Computed values

crystal & system & method & remark & log10 of the pseudo-first-order rate constant (s⁻¹) for reaction of a free site with the gas at 1 Torr and 100 °C & log10 of the pseudo-first-order rate constant (s⁻¹) for reaction of a free site with the gas at 1 Torr and 200 °C & log10 of the pseudo-first-order rate constant (s⁻¹) for reaction of a free site with the gas at 1 Torr and 300 °C & log10 of the pseudo-first-order rate constant (s⁻¹) for reaction of a free site with the gas at 1 Torr and 400 °C & lg(k/s⁻¹) for passage over the barrier from the adsorbed state at 100 °C & lg(k/s⁻¹) for passage over the barrier from the adsorbed state at 200 °C \\
\hline
SiO$_{2}$(101) (α-cristobalite, 4.9 single silanols/nm²) & reaction O-SnI3* + H2O → O-SnI2(OH)* + HI (co-reactant's ligand exchange; following O-H* + SnI4 → O-SnI3* + HI; the grafted Sn is bonded to one O of the surface), 1.63 nm² cell & transition-state theory on HSE06-D3(BJ)//r2SCAN+rVV10 with a ωB97M-V cluster correction & r2SCAN+rVV10 missed its lab check on barriers; the products lie above the transition state; the saddle may be that of another motion & -5.3 & -4.2 & -3.4 & -2.8 & -3.6 & -0.4 \\